Computed values

Q: What does ωB97M-V//PBE0-D3(BJ) give for the gas-phase reaction ScCp2(NEtMe) → ScCp2 + NEtMe (remark: not checked against measurements; unsure, as CCSD(T) disagrees)?
A: The bond dissociation enthalpy (BDE) at 298 K is 306.0 kJ mol⁻¹, the Gibbs free energy change of the reaction at 298 K and 1 bar is 241 kJ mol⁻¹, the Gibbs free energy change of the reaction at 500 K and 1 bar is 197 kJ mol⁻¹ and the Gibbs free energy change of the reaction at 700 K and 1 bar is 156 kJ mol⁻¹.

Q: What does CCSD(T)//PBE0-D3(BJ) give for the gas-phase reaction LaCp2(OSiMe3) → LaCp2 + OSiMe3 (remark: not checked against measurements; a large T1 diagnostic)?
A: The bond dissociation enthalpy (BDE) at 298 K is 554.6 kJ mol⁻¹.

Task: estimate the CCSD(T)//PBE0-D3(BJ) result for the gas-phase reaction InCl2I → InCl2 + I (remark: not checked against measurements).
Answer: bond dissociation enthalpy (BDE) at 298 K 254.9 kJ mol⁻¹

Task: estimate the CCSD(T)//PBE0-D3(BJ) result for the gas-phase reaction LaCl2(NMe2) → LaCl2 + NMe2 (remark: not checked against measurements).
Answer: bond dissociation enthalpy (BDE) at 298 K 366.8 kJ mol⁻¹

Task: estimate the CCSD(T)//PBE0-D3(BJ) result for the gas-phase reaction SI2 → SI + I (remark: not checked against measurements; spin-orbit coupling is treated only roughly).
Answer: bond dissociation enthalpy (BDE) at 298 K 148.6 kJ mol⁻¹

Q: What does ωB97M(2)//PBE0-D3(BJ) give for the gas-phase reaction AlMe2(iPr) → AlMe2 + iPr (remark: not checked against measurements)?
A: The bond dissociation enthalpy (BDE) at 298 K is 307.5 kJ mol⁻¹.

Q: What does r2SCAN-D4//PBE0-D3(BJ) give for the gas-phase reaction InMe2(OH) → InMe(OH) + Me (remark: not checked against measurements)?
A: The bond dissociation enthalpy (BDE) at 298 K is 230.1 kJ mol⁻¹.

Q: What does ωB97M(2)//PBE0-D3(BJ) give for the gas-phase reaction AlCl2(OiPr) → AlCl2 + OiPr (remark: not checked against measurements)?
A: The bond dissociation enthalpy (BDE) at 298 K is 478.5 kJ mol⁻¹.

Task: estimate the PBE0-D3(BJ) result for the gas-phase reaction SnMe3(tBu) → SnMe3 + tBu.
Answer: bond dissociation enthalpy (BDE) at 298 K 235.5 kJ mol⁻¹ and ΔrS(298 K, 1 bar) 200 J/(mol K)

Q: What does PBE0-D3(BJ) give for the gas-phase reaction InH3(py) → InH3 + pyridine (py: pyridine) (remark: this method missed its lab check)?
A: The bond dissociation enthalpy (BDE) at 298 K is 80.0 kJ mol⁻¹ and the ΔrS(298 K, 1 bar) is 140 J/(mol K).

Q: What does PBE0-D3(BJ) give for the gas-phase reaction GaCl2(StBu) → GaCl2 + StBu (remark: not checked against measurements)?
A: The bond dissociation enthalpy (BDE) at 298 K is 317.8 kJ mol⁻¹ and the ΔrS(298 K, 1 bar) is 184 J/(mol K).

Task: estimate the r2SCAN-D4//PBE0-D3(BJ) result for the gas-phase reaction BF(OH)2 → BF(OH) + OH (remark: not checked against measurements).
Answer: bond dissociation enthalpy (BDE) at 298 K 594.6 kJ mol⁻¹